DFT results

At the DFT-PBEsol level, diffusion of the Ti vacancy along the Σ17 (410)[001] symmetric tilt grain boundary in rock-salt TiN (remark: not checked against measurements) shows a segregation energy from the same defect in bulk TiN (negative if bound) of -0.56 eV.